First-principles data

* Ba2CaNbO6 (No. 12), -4.5% uniaxial strain along [100], other dimensions held: HSE06 near-Fermi-level density of states (DOS, window half-width ≈ 0.2 eV) 0.645 states/eV per atom, E(ε) − E(0) 17.74 meV atom⁻¹, uniaxial stress σ (positive in tension) -9.306 GPa
* Rb2PdF5 (No. 123), +2.4% biaxial strain in the (100) plane: MS0 near-Fermi-level density of states (DOS, window half-width ≈ 0.2 eV) 0.071 states/eV per atom
* Ga4N3As (No. 156), -3% uniaxial strain along [1-100]: PBEsol near-Fermi-level density of states (DOS, window half-width ≈ 0.2 eV) 0.151 states/eV per atom, E(ε) − E(0) 5.797 meV atom⁻¹, uniaxial stress σ (positive in tension) -5.093 GPa
* Sr2Al3Ge (No. 25): MS-B86bl near-Fermi-level density of states (DOS, window half-width ≈ 0.2 eV) 0.318 states/eV per atom
* WRuCoNi (Pmmm): LDA near-Fermi-level density of states (DOS, window half-width ≈ 0.2 eV) 0.833 states/eV per atom, mean Fermi velocity ⟨vF⟩ 2.532 10⁵ m/s, near-EF spin polarization -19.04 %, maximum site-projected spin moment 0.421 μB
* PtTe (No. 166), +1.2% uniaxial strain along [1-100]: r2SCAN+rVV10 near-Fermi-level density of states (DOS, window half-width ≈ 0.2 eV) 0.443 states/eV per atom, mean Fermi velocity ⟨vF⟩ 8.304 10⁵ m/s
* BaIn4GeSi2 (No. 123): SG4 near-Fermi-level density of states (DOS, window half-width ≈ 0.2 eV) 0.410 states/eV per atom
* MoB4 (P63/mmc): LDA (VWN) near-Fermi-level density of states (DOS, window half-width ≈ 0.2 eV) 0.132 states/eV per atom
* In3Sb2 (No. 164): HSE06 near-Fermi-level density of states (DOS, window half-width ≈ 0.2 eV) 0.291 states/eV per atom
* HfNb2S6 (No. 162): r²SCAN near-Fermi-level density of states (DOS, window half-width ≈ 0.2 eV) 0.538 states/eV per atom
* Sc3Pd2Zn (No. 123): optB88-vdW near-Fermi-level density of states (DOS, window half-width ≈ 0.2 eV) 0.688 states/eV per atom
* β-LiAl (No. 227), +0.75% biaxial strain in the (110) plane: PBEsol near-Fermi-level density of states (DOS, window half-width ≈ 0.2 eV) 0.198 states/eV per atom, mean Fermi velocity ⟨vF⟩ 5.426 10⁵ m/s, direction-averaged Drude plasma frequency 3.049 eV, direction-averaged resistivity scaling figure of merit (ρ0λ) 31.38 10⁻¹⁶ Ω m², E(ε) − E(0) 0.611 meV atom⁻¹, avg. in-plane stress (+ = tension) 0.861 GPa
* Ti4CSb2N (No. 164): HSEsol near-Fermi-level density of states (DOS, window half-width ≈ 0.2 eV) 0.433 states/eV per atom
* PtGeSi (No. 44): OFR2 near-Fermi-level density of states (DOS, window half-width ≈ 0.2 eV) 0.417 states/eV per atom, mean Fermi velocity ⟨vF⟩ 8.448 10⁵ m/s
* YPt2In (No. 225), on the lattice of ScPt2In: mBEEF near-Fermi-level density of states (DOS, window half-width ≈ 0.2 eV) 0.392 states/eV per atom, mean Fermi velocity ⟨vF⟩ 8.761 10⁵ m/s
* IrPt (No. 129): LDA near-Fermi-level density of states (DOS, window half-width ≈ 0.2 eV) 1.081 states/eV per atom, mean Fermi velocity ⟨vF⟩ 4.652 10⁵ m/s
* NbSiAs (No. 129), -3% biaxial strain in the (110) plane: r2SCAN+rVV10 near-Fermi-level density of states (DOS, window half-width ≈ 0.2 eV) 0.173 states/eV per atom, E(ε) − E(0) 41.08 meV atom⁻¹, avg. in-plane stress (+ = tension) -14.28 GPa
* HfTiRu2 (Fm-3m), +2.4% biaxial strain in the (001) plane, other dimensions held: LDA near-Fermi-level density of states (DOS, window half-width ≈ 0.2 eV) 0.243 states/eV per atom
* CaZnGa2Al (No. 119), +3% biaxial strain in the (001) plane, other dimensions held: LDA near-Fermi-level density of states (DOS, window half-width ≈ 0.2 eV) 0.253 states/eV per atom
* Hf3SSe3Te2 (P3m1): r2SCAN+SOC near-Fermi-level density of states (DOS, window half-width ≈ 0.2 eV) 0.180 states/eV per atom
* V2Mn3Al (No. 65), +1.6% uniaxial strain along [100], other dimensions held: PBEsol (remark: doubtful) near-Fermi-level density of states (DOS, window half-width ≈ 0.2 eV) 0.622 states/eV per atom, near-EF spin polarization -74.57 %, maximum site-projected spin moment 1.040 μB, E(ε) − E(0) 3.532 meV atom⁻¹, uniaxial stress σ (positive in tension) 5.903 GPa
* LiB (No. 194): LDA near-Fermi-level density of states (DOS, window half-width ≈ 0.2 eV) 0.157 states/eV per atom, mean Fermi velocity ⟨vF⟩ 5.722 10⁵ m/s
* V2GaC MAX phase, +3% biaxial strain in the (0001) plane, other dimensions held: MS-PBEl near-Fermi-level density of states (DOS, window half-width ≈ 0.2 eV) 0.604 states/eV per atom, E(ε) − E(0) 25.59 meV atom⁻¹, avg. in-plane stress (+ = tension) 9.575 GPa
* LuZr2N3 (No. 164): r²SCAN near-Fermi-level density of states (DOS, window half-width ≈ 0.2 eV) 0.248 states/eV per atom, arithmetic mean of the Voigt and Reuss shear moduli 163.6 GPa, VRH Young's modulus 398.9 GPa, elastic stiffness c11 444.3 GPa, elastic stiffness c12 124.0 GPa, elastic stiffness c13 138.5 GPa
* ScPd2InGa2 (P-3m1): r2SCAN+D3(BJ) near-Fermi-level density of states (DOS, window half-width ≈ 0.2 eV) 0.464 states/eV per atom
* HfTaMo2 (Fm-3m): LDA near-Fermi-level density of states (DOS, window half-width ≈ 0.2 eV) 1.087 states/eV per atom, mean Fermi velocity ⟨vF⟩ 5.613 10⁵ m/s
* Ti2TaSi3 (No. 47): r2SCAN-L near-Fermi-level density of states (DOS, window half-width ≈ 0.2 eV) 0.629 states/eV per atom
* VNb3C2N2 (No. 123): PBEsol near-Fermi-level density of states (DOS, window half-width ≈ 0.2 eV) 0.513 states/eV per atom, arithmetic mean of the Voigt and Reuss shear moduli 192.7 GPa, VRH Young's modulus 483.2 GPa, elastic stiffness c11 740.4 GPa, elastic stiffness c12 106.7 GPa, elastic stiffness c13 138.9 GPa
* MgZrAuZn (No. 216), on the lattice of MgZrAuAg: HSE06 near-Fermi-level density of states (DOS, window half-width ≈ 0.2 eV) 0.362 states/eV per atom, mean Fermi velocity ⟨vF⟩ 6.567 10⁵ m/s
* Mg3AlN3 (P4/mmm): PBEsol+SOC near-Fermi-level density of states (DOS, window half-width ≈ 0.2 eV) 0.382 states/eV per atom
* In2Au3As5 (R3m): HISS near-Fermi-level density of states (DOS, window half-width ≈ 0.2 eV) 0.423 states/eV per atom
* Y2ScInO (P4/mmm): HSEsol near-Fermi-level density of states (DOS, window half-width ≈ 0.2 eV) 0.598 states/eV per atom